DFT results

formula, system, theory, remark, d_TS(N–N) of the breaking bond [angstrom], "imaginary frequency of the transition state (magnitude, rigid slab) [1/cm]", Bader charge on the adsorbate in the transition state (net) [e], change in forward activation energy on including zero-point energy [eV]
the reaction N2O* → NO* + N* on Rh(111) precovered with 3.0 PF3 per nm², 1.01 nm² cell, rev-vdW-DF2, the saddle is mainly another motion than the bond's breaking, 1.86, 30, -0.52, -0.06
"N2O(ads) → NO(ads) + N(ads) on Ru(0001) with 1.3 nm⁻² of preadsorbed 2,3-dimethylbutadiene", "1.59 nm² cell, dmbd: 2,3-dimethylbutadiene", rev-vdW-DF2, -, 1.65, 331, -1.28, -0.02
CH3N(CH)NH2(ads) → CH3NCH(ads) + NH2(ads) on W(110), -, rev-vdW-DF2, -, 1.81, 471, -0.89, -0.07
the reaction N2O* → NO* + N* on Ir(111) precovered with 9.7 O per nm², 1.03 nm² cell, rev-vdW-DF2, "the layer rearranges into a higher form than its reference, and a lower one may exist; the search may have missed a lower arrangement of the layer", 1.83, 24, -0.46, -0.05